1. tetragonal Ga2SbP (112) (No. 115): r²SCAN surface energy per unit area 0.59 J/m²
2. monoclinic Ti2In2O7 (111) (No. 12): r²SCAN surface energy per unit area 1.07 J/m²